First-principles data

When the gas-phase dissociative electron attachment e⁻ + Hf(allyl)(NMe2)3 → Hf(allyl)(NMe2)2 + NMe2⁻ is calculated with PBE0-D3(BJ)//ωB97X-D3(BJ) (remark: not checked against measurements), the thermochemical threshold energy at 0 K is 2.94 eV.
When an O atom (bonded to 2 In, 1 Ga and 1 Zn; 3.19 Å from the defect) at an O vacancy (charge 0; the missing O was bonded to 1 In and 2 Zn; nearest metals Zn at 1.6 Å, Zn at 1.6 Å, In at 2.1 Å, Zn at 2.8 Å and In at 3.0 Å) in amorphous multicomponent oxide with In, Ga and Zn cations in a mole ratio of 1:1:2 is calculated with r²SCAN (remark: such values missed their lab check; a learned potential made the glass), the quadrupole coupling C_Q of ¹⁷O is 2.30 MHz and the field-gradient asymmetry η is 0.69.